First-principles data

According to r2SCAN with HSE06 band edges, interstitial Te in ordered BeTe0.75Se0.25 [P-4m2, #115] (in the growth limit that most favours this defect) has a charge-state 0 formation energy (EF at the VB maximum) of 2.97 eV and a charge-state -2 formation energy (EF at the VB maximum) of 7.24 eV.
According to r2SCAN with HSE06 band edges, Nb incorporated on the Ti sublattice in In2Ti2O7 [C2/m, #12] (in the growth limit that most favours this defect) (remark: further charges may be stable) has a charge-state +1 formation energy (EF at the VB maximum) of -3.15 eV and a charge-state 0 formation energy (EF at the VB maximum) of 0.98 eV.